{"formula": "C4H4O4", "sg": "Pc", "xc": "r2SCAN+rVV10", "nearest-neighbour H–O distance [angstrom]": 1.02, "nearest-neighbour C–H distance [angstrom]": 1.09, "nearest-neighbour C–O distance [angstrom]": 1.23}
{"formula": "RbLiHgBr4", "sg": "P21/m", "xc": "r2SCAN+rVV10", "nearest-neighbour Li–Br distance [angstrom]": 2.47, "nearest-neighbour Hg–Br distance [angstrom]": 2.54, "nearest-neighbour Rb–Br distance [angstrom]": 3.41}
{"formula": "NiCu2", "sg": "Pnma", "xc": "DFT-r2SCAN", "nearest-neighbour Ni–Cu distance [angstrom]": 2.46}
{"formula": "SrCu4BiP2", "sg": "P4/mmm", "xc": "DFT-r2SCAN", "nearest-neighbour Cu–P distance [angstrom]": 2.27, "nearest-neighbour Cu–Bi distance [angstrom]": 2.81, "nearest-neighbour Sr–P distance [angstrom]": 3.23}
{"formula": "Ag2O(SO4)", "sg": "C2/m", "xc": "DFT-r2SCAN", "nearest-neighbour S–O distance [angstrom]": 1.45, "nearest-neighbour Ag–O distance [angstrom]": 2.01}
{"formula": "SrCa3Pu2N6", "sg": "C2/m", "xc": "DFT-r2SCAN", "nearest-neighbour Pu–N distance [angstrom]": 2.04, "nearest-neighbour Ca–N distance [angstrom]": 2.33, "nearest-neighbour Sr–N distance [angstrom]": 2.52}
{"formula": "Fr2PdO2", "sg": "Immm", "xc": "DFT-r2SCAN", "nearest-neighbour Pd–O distance [angstrom]": 2.13, "nearest-neighbour Fr–O distance [angstrom]": 3.14}
{"formula": "TmCoSi2", "sg": "Cmcm", "xc": "DFT-r2SCAN", "nearest-neighbour Co–Si distance [angstrom]": 2.19, "nearest-neighbour Tm–Si distance [angstrom]": 2.98}
{"formula": "BaSrMg2", "sg": "P4/mmm", "xc": "DFT-r2SCAN", "nearest-neighbour Sr–Mg distance [angstrom]": 3.62, "nearest-neighbour Ba–Mg distance [angstrom]": 3.80}
{"formula": "LuGaTeO6", "sg": "P312", "xc": "DFT-r2SCAN", "nearest-neighbour Te–O distance [angstrom]": 1.93, "nearest-neighbour Ga–O distance [angstrom]": 1.98, "nearest-neighbour Lu–O distance [angstrom]": 2.25}
{"formula": "C16H10Cu3N7S3", "sg": "P1", "xc": "r2SCAN+rVV10", "nearest-neighbour Cu–N distance [angstrom]": 1.87}
{"formula": "VCrIr2", "sg": "P4/mmm", "xc": "DFT-r2SCAN", "nearest-neighbour Cr–Ir distance [angstrom]": 2.65, "nearest-neighbour V–Ir distance [angstrom]": 2.65}
{"formula": "Y4NiIr3", "sg": "Pmmm", "xc": "DFT-r2SCAN", "nearest-neighbour Y–Ir distance [angstrom]": 2.93, "nearest-neighbour Y–Ni distance [angstrom]": 2.94}
{"formula": "NaYbP2S6", "sg": "P-1", "xc": "DFT-r2SCAN", "nearest-neighbour P–S distance [angstrom]": 2.01, "nearest-neighbour Yb–S distance [angstrom]": 2.77, "nearest-neighbour Na–S distance [angstrom]": 2.87}
{"formula": "In5Ga5Sn", "sg": "P-6m2", "xc": "DFT-r2SCAN", "shortest Ga–Ga bond length [angstrom]": 2.64, "nearest-neighbour In–Ga distance [angstrom]": 2.77, "nearest-neighbour In–Sn distance [angstrom]": 3.16, "shortest In–In bond length [angstrom]": 3.35}
{"formula": "CoAl4", "sg": "Cmmm", "xc": "DFT-r2SCAN", "nearest-neighbour Co–Al distance [angstrom]": 2.40}
{"formula": "YAu2In2", "sg": "Pmmn", "xc": "DFT-r2SCAN", "nearest-neighbour Au–In distance [angstrom]": 2.81, "nearest-neighbour Y–Au distance [angstrom]": 2.91}
{"formula": "C11H11ClNO5Re", "sg": "Pc", "xc": "r2SCAN+rVV10", "nearest-neighbour H–C distance [angstrom]": 1.08, "nearest-neighbour C–O distance [angstrom]": 1.16, "nearest-neighbour N–C distance [angstrom]": 1.34, "nearest-neighbour Re–C distance [angstrom]": 1.87, "nearest-neighbour Re–Cl distance [angstrom]": 2.49}
{"formula": "BaSb2S4", "sg": "P21/c", "xc": "r2SCAN+rVV10", "nearest-neighbour Sb–S distance [angstrom]": 2.41, "nearest-neighbour Ba–S distance [angstrom]": 3.12}
{"formula": "Zr2Ni2Bi", "sg": "P4/mbm", "xc": "DFT-r2SCAN", "shortest Ni–Ni bond length [angstrom]": 2.42, "nearest-neighbour Zr–Ni distance [angstrom]": 2.73, "nearest-neighbour Ni–Bi distance [angstrom]": 2.76}
{"formula": "NbMnNi4", "sg": "C2/m", "xc": "DFT-r2SCAN", "shortest Ni–Ni bond length [angstrom]": 2.50, "nearest-neighbour Mn–Ni distance [angstrom]": 2.52, "nearest-neighbour Nb–Ni distance [angstrom]": 2.55}
{"formula": "Na2CuHgCl6", "sg": "P1", "xc": "r2SCAN+U+rVV10", "nearest-neighbour Cu–Cl distance [angstrom]": 2.28, "nearest-neighbour Hg–Cl distance [angstrom]": 2.38, "nearest-neighbour Na–Cl distance [angstrom]": 2.68}
{"formula": "HfTi2NiIr2Al3", "sg": "Amm2", "xc": "DFT-r2SCAN", "nearest-neighbour Ni–Al distance [angstrom]": 2.40, "nearest-neighbour Ir–Al distance [angstrom]": 2.61, "nearest-neighbour Ti–Ir distance [angstrom]": 2.66, "nearest-neighbour Hf–Ir distance [angstrom]": 2.74}
{"formula": "Cs2AgAcCl6", "sg": "Fm-3m", "xc": "r2SCAN+rVV10", "nearest-neighbour Ag–Cl distance [angstrom]": 2.69, "nearest-neighbour Ac–Cl distance [angstrom]": 2.84, "nearest-neighbour Cs–Cl distance [angstrom]": 3.91}
{"formula": "C5H6N2NiO6", "sg": "P-1", "xc": "r2SCAN+U+rVV10", "nearest-neighbour Ni–O distance [angstrom]": 1.99}
{"formula": "Cs2SnI5Br", "sg": "I4mm", "xc": "r2SCAN+rVV10", "nearest-neighbour Sn–Br distance [angstrom]": 2.65, "nearest-neighbour Sn–I distance [angstrom]": 2.87, "nearest-neighbour Cs–I distance [angstrom]": 4.05}
{"formula": "Ba5Au4", "sg": "P21/c", "xc": "DFT-r2SCAN", "shortest Au–Au bond length [angstrom]": 2.96, "nearest-neighbour Ba–Au distance [angstrom]": 3.28}
{"formula": "ScNiCu", "sg": "Cmcm", "xc": "DFT-r2SCAN", "nearest-neighbour Ni–Cu distance [angstrom]": 2.46, "nearest-neighbour Sc–Ni distance [angstrom]": 2.58}
{"formula": "MgAlTiS4", "sg": "Imma", "xc": "DFT-r2SCAN", "nearest-neighbour Mg–S distance [angstrom]": 2.42, "nearest-neighbour Al–S distance [angstrom]": 2.44, "nearest-neighbour Ti–S distance [angstrom]": 2.49}
{"formula": "Y4MgZn2Ga", "sg": "R-3m", "xc": "DFT-r2SCAN", "nearest-neighbour Y–Ga distance [angstrom]": 3.00, "nearest-neighbour Y–Zn distance [angstrom]": 3.02, "nearest-neighbour Y–Mg distance [angstrom]": 3.19}
{"formula": "ZrCuB", "sg": "Cmcm", "xc": "DFT-r2SCAN", "shortest B–B bond length [angstrom]": 1.80, "nearest-neighbour Cu–B distance [angstrom]": 2.47, "nearest-neighbour Zr–B distance [angstrom]": 2.49}
{"formula": "Ce3Pb5Sn2", "sg": "Cmmm", "xc": "DFT-r2SCAN", "shortest Sn–Sn bond length [angstrom]": 3.05, "nearest-neighbour Ce–Pb distance [angstrom]": 3.33, "shortest Pb–Pb bond length [angstrom]": 3.33}